Computed values

At the hybrid DFT (HSE06) level, Zr2InN MAX phase (ε_[0001] = -0.5%, uniaxial) shows a mean atomic volume of 17 Å³ per atom.
At the SevenNet-l3i5 (machine-learned potential) level, TiWO5 [No. 38] shows a mean atomic volume of 13 Å³ per atom.
At the hybrid DFT (HSE06) level, Ba6ZrO8 [No. 225] shows a mean atomic volume of 21 Å³ per atom.
At the hybrid DFT (HSE06) level, RhCo3 [P-6m2] shows a mean atomic volume of 13 Å³ per atom.